Calculations on ZnBeSeTe (space group P3m1) with PBEsol yield an atomic volume of 22.3 Å³ per atom.
Calculations on MgHf3N4 (space group I4/mmm) (+0.75% uniaxial strain along [001]) with r2SCAN yield an atomic volume of 11.2 Å³ per atom.
With GW (G₀W₀@HSE06), we obtain for B₂Al₄As₅P (space group P3m1) a computed VBM–CBM gap of 1.40 eV.
With r2SCAN, we obtain for B₇N₂P₂As₃ (space group Cm) a ΔH_f of -0.12 eV atom⁻¹.
Calculations on PtAgCuAl (space group Pmmm) (-0.8% biaxial strain parallel to (001)) with r2SCAN yield a largest Ag–ligand distance in the first coordination shell of 2.853 angstrom and a lattice strain perpendicular to the (001) planes of 0.885 %.
With LDA, we obtain for HfTiVTe₆ (space group P3m1) (-0.8% biaxial strain parallel to (0001)) a computed VBM–CBM gap of 0.00 eV.
With OFR2, we obtain for ScTiFe₂ (space group P4/mmm) a ΔH_f of -0.21 eV atom⁻¹.
With r2SCAN, we obtain for RbKMnF₆ (space group F4̄3m) (ferromagnetic alignment) a net spin moment of 0.33 μB per atom.
With PBEsol, we obtain for Mg4Hg4S7Se (space group P3m1) an atomic volume of 24.4 Å³ per atom.
Calculations on Hf₆CSb (space group R3̄) with HSE06 yield a ΔH_f of -0.42 eV atom⁻¹.
With DD-RSH-CAM, we obtain for Al₅H₉ (space group I4mm) a computed minimum direct energy gap of 4.165 eV and a median ħω of optical transitions of 6.649 eV.
With HSE03, we obtain for Mg₂RhAl₃ (space group R3̄m) (remark: without LO-TO splitting) a top zone-centre optical mode of 465 cm-1.